Formula	Symmetry	Method	Remark	Formation enthalpy [eV/atom]	expt.
PdV$_6$W	No. 139	SevenNet-0 (machine-learned potential)	-	-0.11	-
C$_3$Mn$_5$	No. 140	DFT (r2SCAN)	doubtful: a missing or small moment may come from starting with too little spin, or none	0.36	-
CuMoZn$_2$	No. 139	DFT (r2SCAN)	-	0.27	-
anatase-type O$_2$Zr	No. 141	SevenNet-l3i5 (machine-learned potential)	-	-3.33	O2Zr (phase not stated): formation enthalpy -1090 kJ/mol (298 K)
Co$_2$Mg$_3$Y$_4$	No. 10	DFT-LDA	doubtful: it includes the strain energy of another functional's geometry	-0.16	-
FeGaIrPt	No. 216	r2SCAN+rVV10	-	-0.32	-
BNbSe	No. 166	RPA@r2SCAN	-	-0.90	-
ordered Ba$_{0.5}$Sr$_{0.25}$Ca$_{0.25}$S	No. 10	DFT-LDA	doubtful: it includes the strain energy of another functional's geometry	-2.22	-
Cu$_2$LuO$_4$	No. 88	MACE-MPA-0 (machine-learned potential)	-	-1.85	-
Ru$_4$Sc$_3$V	No. 166	DFT (PBEsol)	-	-0.48	-
Ir$_4$Li$_3$MgZn$_4$	No. 8	SevenNet-l3i5 (machine-learned potential)	-	-0.26	-
Rb3CsAg2Bi2	Pm	DFT (PBEsol)	-	-0.30	-
GaLaZn	No. 186	RPA@r2SCAN	doubtful: it includes the strain energy of another functional's geometry	-0.58	-
Ag$_5$Cl$_4$F	No. 139	DFT (PBEsol)	-	-0.48	-
half-Heusler GeNiTi	-	SCAN	-	-0.82	-
BiS$_6$ScY$_2$	No. 12	SevenNet-0 (machine-learned potential)	-	-1.58	-
AlGa$_2$In$_3$N$_3$Sb$_3$	No. 157	PET-MAD-S 1.6 (machine-learned potential)	-	-0.02	-
CrNiPdPt	No. 10	MACE-MPA-0 (machine-learned potential)	not the ground state	0.02	-
CaH$_4$K$_2$	No. 139	TPSS	-	-0.37	-
BeHgMgS$_3$	No. 156	PET-MAD-S 1.6+D3(BJ) (machine-learned potential)	-	-0.97	-
AsFeNi$_5$	No. 123	LAK	-	-0.10	-
FeNi$_4$Pd$_3$	No. 139	RPA@PBEsol	doubtful: it includes the strain energy of another functional's geometry	-0.06	-
AgC$_4$P$_3$	No. 46	rev-vdW-DF2	-	0.91	-
CaCoNiSi2	I-4m2	optPBE-vdW	-	-0.60	-